Relaxed structures from a DFT study of F on C's site at the Si core of the Lomer edge dislocation in SiC (F-43m)

They can include metastable forms and reference structures, such as a clean host or a free molecule. Learned potentials proposed many of the starting structures, and made any amorphous part.

The defect in the dipole's cell (C279FSi280, charge +2, net moment 1 μB), relaxed in r2SCAN:
560
Lattice="15.3561 -15.482 -1.5404 15.3562 15.482 1.5401 0 0 12.3218" pbc="T T T"
Si 15.297 -13.824 0.001
C 13.909 -12.652 -0.001
C 16.957 -12.725 -0.001
Si 15.74 -9.394 0.001
Si 18.816 -9.43 0.005
Si 12.733 -9.318 0
Si 9.727 -9.206 0
C 14.274 -8.263 0
C 17.309 -8.301 0.001
C 20.42 -8.335 0.005
C 8.187 -8.192 0
C 11.268 -8.205 0
Si 6.65 -5.164 0
Si 9.727 -5.163 0
Si 12.74 -5.076 0
Si 15.74 -4.995 0.001
Si 18.824 -4.944 0.001
Si 21.967 -4.87 0.001
Si 25.118 -4.873 0.001
C 8.187 -4.173 0
C 5.177 -4.058 0
C 11.2 -4.061 0
C 14.176 -3.917 0.002
C 17.223 -3.864 0.001
C 20.344 -3.79 0
C 26.743 -3.792 0
C 23.544 -3.691 0
Si 7.043 -1.043 -0.003
Si 9.366 -1.049 0.002
Si 4.103 -0.736 0.016
Si 12.271 -0.731 0.018
Si 1.085 -0.604 0.004
Si 15.287 -0.599 0.001
Si 18.373 -0.52 0
Si 28.713 -0.522 0
Si 21.557 -0.363 0
Si 25.53 -0.364 0
C 15.061 -14.909 1.54
Si 14.067 -11.564 1.54
Si 17.113 -11.63 1.541
C 18.754 -10.557 1.54
C 15.66 -10.489 1.54
C 12.675 -10.373 1.54
Si 8.187 -7.183 1.54
Si 11.271 -7.186 1.54
Si 14.286 -7.196 1.541
Si 17.324 -7.19 1.542
Si 20.429 -7.186 1.546
Si 23.543 -7.191 1.545
C 6.64 -6.174 1.54
C 9.733 -6.174 1.54
C 12.778 -6.119 1.541
C 15.79 -6.085 1.541
C 18.866 -6.071 1.542
C 21.988 -6.03 1.541
Si 8.189 -3.175 1.541
Si 5.251 -3.023 1.542
Si 11.133 -3.027 1.543
Si 14.063 -2.841 1.547
Si 17.109 -2.764 1.541
Si 20.263 -2.664 1.54
Si 26.824 -2.666 1.54
Si 23.543 -2.532 1.54
C 9.61 -2.052 1.541
C 6.77 -2.042 1.536
C 15.481 -1.681 1.542
C 18.57 -1.615 1.54
C 28.519 -1.616 1.54
C 21.777 -1.48 1.54
C 25.312 -1.481 1.54
Si 6.2 1.449 1.536
Si 10.218 1.406 1.525
Si 3.021 1.592 1.544
Si 13.364 1.58 1.538
Si 16.436 1.655 1.539
Si 19.448 1.756 1.539
Si 27.64 1.757 1.54
Si 22.256 2.087 1.54
Si 24.831 2.087 1.54
C 8.155 2.424 1.478
C 4.76 2.662 1.538
C 11.619 2.652 1.538
C 14.777 2.754 1.539
C 17.823 2.829 1.54
C 20.704 3.05 1.54
C 26.384 3.05 1.54
C 23.544 3.324 1.54
Si 12.909 6.04 1.542
Si 15.988 6.084 1.541
Si 18.996 6.163 1.54
Si 22.003 6.275 1.54
C 8.185 7.121 1.543
C 11.303 7.135 1.542
C 14.417 7.175 1.54
C 17.456 7.218 1.54
C 20.461 7.277 1.54
Si 18.994 10.405 1.541
Si 12.904 10.532 1.541
Si 15.99 10.484 1.541
C 14.508 11.616 1.541
C 17.558 11.566 1.542
C 3.912 -1.778 1.553
C 12.473 -1.786 1.553
Si 6.602 5.994 1.567
Si 9.762 5.978 1.561
Si 15.304 -13.822 3.08
C 13.912 -12.652 3.08
C 16.964 -12.725 3.08
Si 15.743 -9.396 3.08
Si 18.821 -9.435 3.08
Si 12.734 -9.319 3.08
Si 9.727 -9.207 3.08
C 14.275 -8.265 3.08
C 17.312 -8.304 3.08
C 20.428 -8.346 3.08
C 8.187 -8.193 3.08
C 11.269 -8.206 3.08
Si 6.65 -5.163 3.081
Si 9.725 -5.162 3.081
Si 12.738 -5.077 3.081
Si 15.738 -4.995 3.082
Si 18.822 -4.943 3.08
Si 21.967 -4.87 3.08
Si 25.119 -4.872 3.08
C 8.186 -4.172 3.081
C 5.178 -4.057 3.082
C 11.199 -4.062 3.082
C 14.173 -3.917 3.084
C 17.22 -3.863 3.081
C 20.342 -3.789 3.08
C 26.745 -3.791 3.08
C 23.544 -3.69 3.08
Si 7.042 -1.034 3.078
Si 9.343 -1.043 3.079
Si 4.168 -0.682 3.083
Si 12.22 -0.694 3.082
Si 1.111 -0.59 3.081
Si 15.267 -0.593 3.08
Si 18.365 -0.519 3.08
Si 28.723 -0.519 3.08
Si 21.555 -0.363 3.08
Si 25.533 -0.363 3.08
C 5.899 0.386 3.073
C 10.486 0.373 3.079
C 2.793 0.512 3.08
C 13.588 0.507 3.08
C 16.673 0.572 3.08
C 19.767 0.672 3.08
C 27.322 0.672 3.08
C 22.727 1.07 3.08
C 24.361 1.07 3.08
Si 8.18 3.603 3.084
Si 4.894 3.77 3.085
Si 11.479 3.76 3.082
Si 14.617 3.847 3.08
Si 17.664 3.916 3.08
Si 20.611 4.1 3.08
Si 26.475 4.101 3.08
Si 23.543 4.288 3.08
C 6.588 4.795 3.079
C 9.778 4.785 3.076
C 12.973 4.919 3.079
C 16.07 4.991 3.08
C 19.056 5.109 3.08
C 22.014 5.271 3.08
C 25.073 5.271 3.08
Si 11.297 8.286 3.084
Si 14.405 8.286 3.081
Si 17.444 8.284 3.081
Si 20.459 8.294 3.081
C 9.742 9.45 3.081
C 12.862 9.406 3.081
C 15.94 9.395 3.081
C 18.953 9.364 3.081
Si 17.671 12.641 3.086
Si 14.62 12.715 3.082
C 16.253 13.801 3.084
C 15.061 -14.909 4.62
Si 14.067 -11.564 4.62
Si 17.113 -11.63 4.618
C 18.754 -10.557 4.62
C 15.66 -10.489 4.62
C 12.675 -10.373 4.62
Si 8.187 -7.184 4.62
Si 11.271 -7.187 4.62
Si 14.286 -7.197 4.62
Si 17.324 -7.19 4.619
Si 20.429 -7.187 4.614
Si 23.543 -7.191 4.615
C 6.641 -6.175 4.62
C 9.732 -6.175 4.62
C 12.778 -6.121 4.62
C 15.791 -6.087 4.62
C 18.866 -6.071 4.618
C 21.988 -6.03 4.619
Si 8.188 -3.171 4.62
Si 5.252 -3.016 4.62
Si 11.128 -3.022 4.62
Si 14.052 -2.832 4.62
Si 17.105 -2.762 4.62
Si 20.261 -2.664 4.62
Si 26.826 -2.666 4.62
Si 23.543 -2.532 4.62
C 6.771 -2.039 4.62
C 9.608 -2.046 4.62
C 3.928 -1.759 4.62
C 12.453 -1.767 4.62
C 15.472 -1.677 4.62
C 18.565 -1.614 4.62
C 28.524 -1.614 4.62
C 21.775 -1.48 4.62
C 25.313 -1.48 4.62
Si 6.227 1.44 4.62
Si 10.157 1.431 4.62
Si 3.037 1.597 4.62
Si 13.342 1.59 4.62
Si 16.428 1.657 4.62
Si 19.445 1.757 4.62
Si 27.643 1.758 4.62
Si 22.256 2.087 4.62
Si 24.832 2.087 4.62
C 8.18 2.409 4.62
C 4.775 2.659 4.62
C 11.6 2.654 4.62
C 14.768 2.754 4.62
C 17.819 2.828 4.62
C 20.703 3.049 4.62
C 26.385 3.049 4.62
C 23.544 3.324 4.62
Si 6.615 5.964 4.62
Si 9.754 5.955 4.62
Si 12.907 6.039 4.62
Si 15.987 6.083 4.62
Si 18.996 6.162 4.62
Si 22.003 6.274 4.62
C 8.186 7.115 4.62
C 11.298 7.128 4.62
C 14.416 7.174 4.62
C 17.455 7.217 4.62
C 20.461 7.276 4.62
Si 18.996 10.407 4.621
Si 12.906 10.533 4.621
Si 15.993 10.486 4.622
C 14.511 11.617 4.622
C 17.561 11.568 4.624
Si 15.297 -13.824 6.159
C 13.909 -12.652 6.161
C 16.957 -12.725 6.161
Si 15.74 -9.394 6.159
Si 18.816 -9.431 6.155
Si 12.733 -9.318 6.16
Si 9.727 -9.207 6.16
C 14.274 -8.264 6.16
C 17.309 -8.302 6.159
C 20.42 -8.335 6.155
C 8.187 -8.193 6.16
C 11.268 -8.205 6.16
Si 6.65 -5.163 6.159
Si 9.725 -5.163 6.159
Si 12.738 -5.077 6.159
Si 15.739 -4.995 6.158
Si 18.823 -4.944 6.158
Si 21.967 -4.87 6.158
Si 25.119 -4.873 6.159
C 8.186 -4.172 6.159
C 5.178 -4.057 6.159
C 11.199 -4.062 6.158
C 14.174 -3.917 6.156
C 17.221 -3.864 6.159
C 20.343 -3.79 6.16
C 26.745 -3.792 6.16
C 23.544 -3.691 6.16
Si 7.042 -1.034 6.162
Si 9.343 -1.043 6.161
Si 4.168 -0.682 6.158
Si 12.22 -0.694 6.159
Si 1.111 -0.59 6.159
Si 15.267 -0.593 6.16
Si 18.366 -0.519 6.16
Si 28.723 -0.519 6.16
Si 21.555 -0.363 6.16
Si 25.533 -0.364 6.16
C 5.899 0.386 6.167
C 10.486 0.373 6.162
C 2.793 0.512 6.161
C 13.588 0.507 6.16
C 16.673 0.572 6.16
C 19.767 0.672 6.16
C 27.322 0.672 6.16
C 22.727 1.07 6.16
C 24.361 1.07 6.16
Si 8.18 3.603 6.157
Si 4.894 3.77 6.155
Si 11.479 3.76 6.159
Si 14.617 3.847 6.16
Si 17.664 3.916 6.16
Si 20.611 4.1 6.16
Si 26.475 4.101 6.16
Si 23.543 4.288 6.16
C 6.588 4.795 6.161
C 9.778 4.785 6.164
C 12.973 4.919 6.161
C 16.07 4.991 6.16
C 19.056 5.108 6.16
C 22.014 5.271 6.16
C 25.073 5.271 6.16
Si 11.297 8.286 6.156
Si 14.405 8.286 6.16
Si 17.444 8.284 6.16
Si 20.46 8.294 6.16
C 9.742 9.449 6.159
C 12.862 9.405 6.16
C 15.94 9.394 6.16
C 18.954 9.363 6.16
Si 14.627 12.719 6.16
Si 17.683 12.654 6.16
C 16.262 13.807 6.16
C 15.046 -14.912 7.7
Si 14.062 -11.563 7.7
Si 17.103 -11.627 7.695
C 15.655 -10.486 7.7
C 18.746 -10.549 7.7
C 12.672 -10.371 7.7
Si 8.187 -7.183 7.7
Si 11.271 -7.186 7.7
Si 14.286 -7.196 7.7
Si 17.323 -7.189 7.699
Si 20.428 -7.184 7.697
Si 23.541 -7.188 7.697
C 6.64 -6.174 7.7
C 9.733 -6.174 7.7
C 12.778 -6.119 7.7
C 15.79 -6.085 7.699
C 18.865 -6.071 7.699
C 21.987 -6.03 7.699
Si 8.189 -3.175 7.699
Si 5.251 -3.023 7.699
Si 11.133 -3.027 7.698
Si 14.063 -2.842 7.694
Si 17.11 -2.764 7.699
Si 20.263 -2.665 7.7
Si 26.823 -2.667 7.7
Si 23.543 -2.533 7.7
C 9.61 -2.052 7.699
C 6.77 -2.042 7.704
C 3.912 -1.779 7.687
C 12.473 -1.786 7.687
C 15.481 -1.682 7.698
C 18.57 -1.615 7.7
C 28.519 -1.616 7.7
C 21.777 -1.48 7.7
C 25.311 -1.481 7.7
Si 6.201 1.449 7.704
Si 10.218 1.406 7.716
Si 3.021 1.592 7.696
Si 13.364 1.58 7.702
Si 16.436 1.655 7.701
Si 19.448 1.756 7.701
Si 27.64 1.757 7.7
Si 22.256 2.087 7.701
Si 24.831 2.087 7.7
C 4.76 2.662 7.703
C 11.619 2.652 7.703
C 14.777 2.754 7.701
C 17.823 2.829 7.701
C 20.704 3.05 7.701
C 26.384 3.05 7.7
C 23.544 3.324 7.701
Si 6.602 5.993 7.673
Si 9.762 5.978 7.68
Si 12.909 6.04 7.699
Si 15.988 6.084 7.7
Si 18.996 6.162 7.7
Si 22.003 6.275 7.7
C 8.185 7.121 7.697
C 11.303 7.135 7.699
C 14.417 7.175 7.7
C 17.456 7.217 7.7
C 20.461 7.276 7.7
Si 18.996 10.407 7.699
Si 12.906 10.533 7.699
Si 15.993 10.486 7.698
C 14.51 11.617 7.699
C 17.561 11.568 7.696
C 8.155 2.424 7.762
Si 8.161 3.805 9.083
Si 15.273 -13.83 9.241
C 13.898 -12.65 9.241
C 16.925 -12.717 9.241
Si 15.74 -9.393 9.241
Si 18.816 -9.429 9.241
Si 12.733 -9.317 9.241
Si 9.727 -9.206 9.241
C 14.273 -8.263 9.241
C 17.309 -8.301 9.241
C 20.42 -8.335 9.241
C 8.187 -8.192 9.241
C 11.268 -8.204 9.241
Si 6.65 -5.164 9.24
Si 9.727 -5.163 9.24
Si 12.74 -5.076 9.24
Si 15.74 -4.995 9.24
Si 18.824 -4.944 9.24
Si 21.967 -4.87 9.24
Si 25.118 -4.873 9.24
C 8.187 -4.173 9.24
C 5.177 -4.058 9.24
C 11.2 -4.061 9.24
C 14.176 -3.917 9.238
C 17.223 -3.864 9.24
C 20.344 -3.79 9.24
C 26.743 -3.792 9.24
C 23.543 -3.691 9.241
Si 7.043 -1.043 9.243
Si 9.366 -1.049 9.239
Si 4.103 -0.737 9.224
Si 12.271 -0.731 9.222
Si 1.085 -0.604 9.237
Si 15.287 -0.6 9.239
Si 18.373 -0.52 9.24
Si 28.713 -0.522 9.24
Si 21.557 -0.363 9.241
Si 25.53 -0.364 9.24
C 5.833 0.339 9.218
C 10.6 0.3 9.216
C 2.763 0.496 9.235
C 13.622 0.492 9.238
C 16.689 0.568 9.24
C 19.774 0.671 9.241
C 27.316 0.671 9.24
C 22.727 1.07 9.241
C 24.361 1.07 9.241
Si 11.501 3.747 9.239
Si 4.871 3.78 9.219
Si 14.627 3.846 9.24
Si 17.668 3.916 9.241
Si 20.613 4.1 9.241
Si 26.473 4.102 9.241
Si 23.543 4.289 9.241
C 6.558 4.835 9.236
C 9.79 4.807 9.242
C 12.975 4.921 9.242
C 16.073 4.993 9.24
C 19.057 5.11 9.241
C 22.014 5.272 9.241
C 25.072 5.272 9.241
Si 11.297 8.288 9.239
Si 14.405 8.287 9.24
Si 17.444 8.284 9.24
Si 20.46 8.294 9.24
C 9.742 9.45 9.24
C 12.862 9.406 9.24
C 15.94 9.395 9.239
C 18.953 9.364 9.24
Si 17.671 12.641 9.234
Si 14.62 12.715 9.239
C 16.253 13.801 9.237
C 15.046 -14.912 10.782
Si 14.062 -11.563 10.782
Si 17.103 -11.627 10.787
C 15.655 -10.486 10.781
C 18.746 -10.549 10.782
C 12.672 -10.371 10.781
Si 8.187 -7.183 10.781
Si 11.271 -7.186 10.781
Si 14.286 -7.196 10.781
Si 17.323 -7.189 10.782
Si 20.428 -7.184 10.784
Si 23.541 -7.188 10.784
C 6.64 -6.174 10.781
C 9.733 -6.174 10.781
C 12.778 -6.118 10.781
C 15.79 -6.085 10.781
C 18.866 -6.071 10.782
C 21.987 -6.03 10.782
Si 8.191 -3.178 10.781
Si 5.25 -3.026 10.781
Si 11.137 -3.026 10.781
Si 14.067 -2.842 10.781
Si 17.113 -2.766 10.781
Si 20.264 -2.665 10.781
Si 26.822 -2.667 10.781
Si 23.543 -2.533 10.781
C 9.61 -2.052 10.781
C 6.772 -2.043 10.781
C 3.907 -1.781 10.781
C 12.477 -1.785 10.781
C 15.486 -1.684 10.781
C 18.573 -1.616 10.781
C 28.516 -1.617 10.781
C 21.778 -1.481 10.781
C 25.31 -1.481 10.781
Si 5.734 1.238 10.781
Si 10.485 1.26 10.781
Si 2.923 1.555 10.781
Si 13.416 1.57 10.781
Si 16.452 1.653 10.781
F 8.926 1.799 10.781
Si 19.453 1.756 10.781
Si 27.633 1.756 10.781
Si 22.257 2.087 10.781
Si 24.83 2.087 10.781
C 11.685 2.638 10.781
C 4.697 2.694 10.781
C 14.805 2.754 10.781
C 17.833 2.829 10.781
C 20.707 3.05 10.781
C 26.381 3.051 10.781
C 23.544 3.324 10.781
Si 6.603 6.001 10.781
Si 9.755 5.983 10.781
Si 12.909 6.041 10.781
Si 15.989 6.085 10.781
Si 18.997 6.163 10.781
Si 22.003 6.275 10.781
C 8.183 7.124 10.781
C 11.3 7.134 10.781
C 14.417 7.176 10.781
C 17.456 7.218 10.781
C 20.461 7.277 10.781
Si 18.994 10.405 10.78
Si 12.904 10.532 10.781
Si 15.99 10.484 10.78
C 14.508 11.616 10.78
C 17.558 11.566 10.778
C 5.833 0.339 12.345
C 10.6 0.3 12.346
C 2.763 0.496 12.328
C 13.622 0.492 12.324
C 16.689 0.568 12.322
C 19.774 0.671 12.321
C 27.316 0.671 12.321
C 22.727 1.07 12.321
C 24.361 1.07 12.321
Si 11.501 3.747 12.324
Si 4.871 3.78 12.343
Si 14.627 3.846 12.322
Si 17.668 3.916 12.321
Si 20.613 4.101 12.321
Si 26.474 4.102 12.321
Si 23.543 4.289 12.321
C 6.558 4.835 12.327
C 9.79 4.807 12.32
C 12.976 4.921 12.32
C 16.073 4.994 12.322
C 19.057 5.11 12.322
C 22.014 5.272 12.321
C 25.072 5.272 12.321
Si 11.296 8.288 12.323
Si 14.405 8.287 12.322
Si 17.444 8.284 12.322
Si 20.459 8.294 12.321
C 9.741 9.45 12.322
C 12.861 9.405 12.322
C 15.939 9.395 12.321
C 18.953 9.364 12.321
Si 17.665 12.636 12.321
Si 14.617 12.713 12.321
C 16.249 13.799 12.321
Si 8.162 3.805 12.479
